First-principles data

We ran r2SCAN on As replacing N (As_N) in chalcopyrite zinc tin nitride (space group I-42d) (1 out of 16) and found that its theoretical gap between filled and empty levels is 0.000 eV. We ran HSE06 on a neutral native Zn interstitial (Zn_i) in Hg5ZnSeTe5 (space group P1) (36 atoms per supercell) and found that its theoretical gap between filled and empty levels is 0.000 eV. When Cd replacing Ag (Cd_Ag) in CsAgTeS3 (space group P21/c) (1 out of 4) is calculated with r2SCAN+rVV10, the theoretical gap between filled and empty levels is 0.000 eV. When Se replacing Te (Se_Te) in Rh2BiTe3 (space group P-3) (1 out of 18) is calculated with HSE06, the theoretical gap between filled and empty levels is 0.145 eV. When Sr2UCu2S5 (space group C2/m) is calculated with CAM-B3LYP, the theoretical gap between filled and empty levels is 4.268 eV and the largest spin moment on one atom is 1.875 μB. When Cd substituting for Al (site 1 of 5) in Ga3Al5N7P (space group P3m1) (1 in 15) is calculated with HSE06, the theoretical gap between filled and empty levels is 0.000 eV. When In3As2Sb (space group Cmc21) is calculated with r2SCAN+rVV10, the theoretical gap between filled and empty levels is 0.000 eV. When a neutral Ge vacancy (V_Ge) (site 2 of 3) in FeGe3 (space group P-1) (32 atoms per supercell) is calculated with PBEsol, the theoretical gap between filled and empty levels is 0.000 eV. When Cd replacing Cr (Cd_Cr) in CrAuF6 (space group R-3) (1 out of 4) is calculated with TM, the theoretical gap between filled and empty levels is 0.000 eV. We ran PBEsol on IrAsTe (space group P21/c) and found that its theoretical gap between filled and empty levels is 0.127 eV. We ran RS-DDH on Ta replacing Zr (Ta_Zr) (site 2 of 2) in ZrSnS3Se (space group P3m1) (1 out of 6) and found that its theoretical gap between filled and empty levels is 0.000 eV. When a neutral Ga-on-As antisite defect (Ga_As) (site 3 of 3) in In3GaP2As2 (space group P-4m2) (32 atoms per supercell) is calculated with HSE06 (remark: doubtful: a hybrid seldom loses a moment, so this one has probably kept a false state from its start), the theoretical gap between filled and empty levels is 0.000 eV, the net spin moment of the cell is 0.000 μB and the largest spin moment on one atom is 0.000 μB.